(110) face of germanium capped with hydrogen atoms, reaction GaCH3(g) + H* → GaH(CH3)* (insertion in a surface bond) at a surface Ge atom, surface cell area 1.36 nm² by ωB97M-V//r2SCAN+rVV10 (remark: not checked against measurements) -> E_ads before reaction (negative = bound) -0.20 eV, E_rxn (product vs. separated reactants) -1.29 eV
clean InP(110), reaction Bi(CH3)3(g) → Bi(CH3)2* + CH3* (dissociative adsorption; Bi(CH3)2 goes to the P atom and CH3 to the In atom) at two bonded surface atoms (bare In and bare P), 1.47 nm² cell by RPBE//r2SCAN+rVV10 (remark: not checked against measurements) -> adsorption energy E_ads of the reactant (negative = exothermic) 0.01 eV, energy change on forming the product from the separated reactants -0.33 eV
Si(111), with one H on each top Si atom, etch step (*Si)GeH2Cl + H2O(g) → *SiH + GeH2Cl(OH)(g) (H2O breaking the last Ge-Si back bond), 1.15 nm² cell by HSE06-D3(BJ)//r2SCAN+rVV10 (remark: not checked against measurements) -> adsorption energy E_ads before reaction (negative = exothermic) -0.23 eV, energy of reaction for infinitely separated reactants and products 0.51 eV, ΔE_rxn from isolated reactants to adsorbed products (before desorption) 0.23 eV, desorption energy of the gas-phase product 0.28 eV
β-Si3N4(0001) (NH2: 6.0/nm², NH: 6.0/nm²), reaction Ga-N-H* + TiCl4 → Ga-N-TiCl3* + HCl (next cycle's ligand exchange; following N-H* + GaMe3 → N-GaMe2* + CH4 and then N-GaMe2* + NH3 → N-GaMe(NH2)* + CH4 and then N-GaMe(NH2)* + NH3 → N-Ga(NH2)2* + CH4; the grafted Ga is bonded to one N and one NH2 of the surface), 1.50 nm² surface cell by rev-vdW-DF2//r2SCAN+rVV10 (remark: not checked against measurements) -> adsorption energy E_ads of the reactant (negative = exothermic) -1.84 eV, energy of reaction ΔEr (reactants and products both separated) -0.09 eV, energy of reaction ΔEr at the most favourable site studied (reactants and products both separated) -0.61 eV, E(adsorbed products before desorption) − E(separated reactants) -1.12 eV, desorption energy E_des of the gaseous product 1.03 eV